First-principles data

According to r2SCAN+U, PbCo₂(HPO₃)₃ in Cm has a gap slope with pressure of 9.2 meV/GPa, a theoretical gap slope with log volume of -0.64 eV, a theoretical least direct gap slope with log volume of -0.57 eV, a log moment slope with log volume of 0.01 and a hydrostatic bulk modulus of 69.1 GPa. At the r2SCAN meta-GGA level, Li₆O(PO₄)Br in F-43m shows a gap slope with pressure of 98.4 meV/GPa, a theoretical gap slope with log volume of -6.35 eV, a theoretical least direct gap slope with log volume of -6.35 eV and a hydrostatic bulk modulus of 64.5 GPa. At the r2SCAN meta-GGA level, paratellurite (TeO₂) shows a gap slope with pressure of 25.4 meV/GPa, a theoretical gap slope with log volume of -1.01 eV, a theoretical least direct gap slope with log volume of -1.25 eV and a hydrostatic bulk modulus of 39.6 GPa. Experimentally, it has a bulk modulus of 43.7 GPa (paratellurite, 298 K, adiabatic). According to r2SCAN meta-GGA, SrLaGa₃O₇ in Cmm2 has a gap slope with pressure of 20.9 meV/GPa, a theoretical gap slope with log volume of -2.24 eV, a theoretical least direct gap slope with log volume of -2.24 eV and a hydrostatic bulk modulus of 107 GPa. According to r2SCAN meta-GGA, Al₄SnS₇ in Pmn2₁ has a gap slope with pressure of -41.8 meV/GPa, a theoretical gap slope with log volume of 1.04 eV, a theoretical least direct gap slope with log volume of 1.05 eV and a hydrostatic bulk modulus of 24.9 GPa. According to r2SCAN+rVV10, Na₃Ca₃AlSb₄ in P6₃mc has a gap slope with pressure of -65.8 meV/GPa, a theoretical gap slope with log volume of 2.20 eV, a theoretical least direct gap slope with log volume of 2.20 eV and a hydrostatic bulk modulus of 33.5 GPa. At the r2SCAN+U+rVV10 level, InV(BF4)F2 in P1 shows a gap slope with pressure of 386 meV/GPa, a theoretical gap slope with log volume of -2.84 eV, a theoretical least direct gap slope with log volume of -3.15 eV, a log moment slope with log volume of 0.01 and a hydrostatic bulk modulus of 7.4 GPa. At the r2SCAN meta-GGA level, SrGeRuO6 in P-31c shows a gap slope with pressure of -6.0 meV/GPa, a theoretical gap slope with log volume of 0.58 eV, a theoretical least direct gap slope with log volume of 0.56 eV, a log moment slope with log volume of 0.09 and a hydrostatic bulk modulus of 95.9 GPa. According to r2SCAN meta-GGA, Na₂S₂O₈ in P-1 has a gap slope with pressure of 9.7 meV/GPa, a theoretical gap slope with log volume of -0.33 eV, a theoretical least direct gap slope with log volume of -0.31 eV and a hydrostatic bulk modulus of 34.2 GPa. At the r2SCAN+rVV10 level, C12H11N3O2 in P-1 shows a gap slope with pressure of -53.5 meV/GPa, a theoretical gap slope with log volume of 0.59 eV, a theoretical least direct gap slope with log volume of 0.68 eV and a hydrostatic bulk modulus of 11.1 GPa. According to r2SCAN meta-GGA, Ba3Y2MoO9 in C2/c has a gap slope with pressure of -0.4 meV/GPa, a theoretical gap slope with log volume of 0.05 eV, a theoretical least direct gap slope with log volume of -0.55 eV and a hydrostatic bulk modulus of 126 GPa. According to r2SCAN meta-GGA, Na₅GdMo₄O₁₆ in I4₁/a has a gap slope with pressure of -3.4 meV/GPa, a theoretical gap slope with log volume of 0.19 eV, a theoretical least direct gap slope with log volume of 0.19 eV, a log moment slope with log volume of 0.01 and a hydrostatic bulk modulus of 55.1 GPa. According to r2SCAN meta-GGA, Ca₂YW₂O₈(AsO₄) in I4₁/a has a gap slope with pressure of 6.3 meV/GPa, a theoretical gap slope with log volume of -0.69 eV and a hydrostatic bulk modulus of 110 GPa. At the r2SCAN+U level, NiGeF6 in R-3 shows a gap slope with pressure of 39.4 meV/GPa, a theoretical gap slope with log volume of -1.45 eV, a theoretical least direct gap slope with log volume of -1.40 eV, a log moment slope with log volume of -0.03 and a hydrostatic bulk modulus of 36.7 GPa. At the r2SCAN+rVV10 level, PH₄I in P4/nmm shows a gap slope with pressure of 52.1 meV/GPa, a theoretical gap slope with log volume of -0.88 eV, a theoretical least direct gap slope with log volume of -1.33 eV and a hydrostatic bulk modulus of 16.9 GPa. According to r2SCAN+rVV10, Zn2TeSe in P-4m2 has a gap slope with pressure of 44.5 meV/GPa, a theoretical gap slope with log volume of -2.63 eV, a theoretical least direct gap slope with log volume of -2.63 eV and a hydrostatic bulk modulus of 59.2 GPa. Experimentally, ZnSe0.5Te0.5 (alloy, F-43m) has a pressure slope of the gap of 76 meV/GPa. According to r2SCAN meta-GGA, Ca2VO3(AsO4) in Cm has a gap slope with pressure of 17.4 meV/GPa, a theoretical gap slope with log volume of -1.42 eV, a theoretical least direct gap slope with log volume of -1.57 eV and a hydrostatic bulk modulus of 81.8 GPa. At the r2SCAN+rVV10 level, K₂SeBr₆ in Fm-3m shows a gap slope with pressure of -99.4 meV/GPa, a theoretical gap slope with log volume of 1.87 eV, a theoretical least direct gap slope with log volume of 1.10 eV and a hydrostatic bulk modulus of 18.8 GPa. Experiment gives it a bulk modulus of 16.7 GPa. At the r2SCAN+U level, Mg2FeSbO6 in P21/m shows a gap slope with pressure of 4.0 meV/GPa, a theoretical gap slope with log volume of -0.70 eV, a theoretical least direct gap slope with log volume of -0.82 eV, a log moment slope with log volume of 0.04 and a hydrostatic bulk modulus of 178 GPa. At the r2SCAN+U level, InCrSbO6 in P42nm shows a gap slope with pressure of 7.7 meV/GPa, a theoretical gap slope with log volume of -1.63 eV, a theoretical least direct gap slope with log volume of -1.65 eV, a log moment slope with log volume of 0.74 and a hydrostatic bulk modulus of 213 GPa. At the r2SCAN+rVV10 level, As₂Se₂S in R-3m shows a gap slope with pressure of -128 meV/GPa, a theoretical gap slope with log volume of 4.44 eV, a theoretical least direct gap slope with log volume of 4.44 eV and a hydrostatic bulk modulus of 34.7 GPa. At the r2SCAN+U level, Ac₂NiMnO₆ in C2/m shows a gap slope with pressure of 7.9 meV/GPa, a theoretical gap slope with log volume of -1.34 eV, a theoretical least direct gap slope with log volume of -5.83 eV, a log moment slope with log volume of 0.22 and a hydrostatic bulk modulus of 169 GPa. According to r2SCAN+rVV10, C9H14O5 in P21 has a gap slope with pressure of -54.2 meV/GPa, a theoretical gap slope with log volume of 0.63 eV, a theoretical least direct gap slope with log volume of 0.36 eV and a hydrostatic bulk modulus of 11.7 GPa. According to r2SCAN+rVV10, CsGdTe₄ in P4/nbm has a gap slope with pressure of -26.2 meV/GPa, a theoretical gap slope with log volume of 0.77 eV, a theoretical least direct gap slope with log volume of 1.55 eV, a log moment slope with log volume of 0.01 and a hydrostatic bulk modulus of 29.2 GPa. At the r2SCAN+rVV10 level, In₄SnS₄ in Pa-3 shows a gap slope with pressure of 104 meV/GPa, a theoretical gap slope with log volume of -3.42 eV, a theoretical least direct gap slope with log volume of -3.42 eV and a hydrostatic bulk modulus of 32.8 GPa. According to r2SCAN meta-GGA, SrCdAs₂O₇ in P-1 has a gap slope with pressure of 31.9 meV/GPa, a theoretical gap slope with log volume of -2.37 eV, a theoretical least direct gap slope with log volume of -2.68 eV and a hydrostatic bulk modulus of 74.1 GPa. According to r2SCAN meta-GGA, LiYbF₄ in I4₁/a has a gap slope with pressure of 1.8 meV/GPa, a theoretical gap slope with log volume of -0.16 eV, a theoretical least direct gap slope with log volume of -0.16 eV, a log moment slope with log volume of 0.00 and a hydrostatic bulk modulus of 90.7 GPa. According to r2SCAN+rVV10, Sr₆Se₅ in C2/m has a gap slope with pressure of -29.8 meV/GPa, a theoretical gap slope with log volume of 1.16 eV, a theoretical least direct gap slope with log volume of 1.29 eV and a hydrostatic bulk modulus of 39.0 GPa. At the r2SCAN meta-GGA level, La₃(TeO₆)(BO₃) in P6₃ shows a gap slope with pressure of 27.4 meV/GPa, a theoretical gap slope with log volume of -3.08 eV, a theoretical least direct gap slope with log volume of -2.70 eV and a hydrostatic bulk modulus of 113 GPa. According to r2SCAN meta-GGA, InF3 in R-3c has a gap slope with pressure of 42.7 meV/GPa, a theoretical gap slope with log volume of -0.67 eV, a theoretical least direct gap slope with log volume of -0.26 eV and a hydrostatic bulk modulus of 15.6 GPa. According to r2SCAN meta-GGA, MgZn₂N₂ in P-3m1 has a gap slope with pressure of 30.6 meV/GPa, a theoretical gap slope with log volume of -4.33 eV, a theoretical least direct gap slope with log volume of -4.33 eV and a hydrostatic bulk modulus of 142 GPa. According to r2SCAN meta-GGA, Ba₂MgWN₄ in Pmmn has a gap slope with pressure of 16.2 meV/GPa, a theoretical gap slope with log volume of -1.41 eV, a theoretical least direct gap slope with log volume of -1.13 eV and a hydrostatic bulk modulus of 87.3 GPa.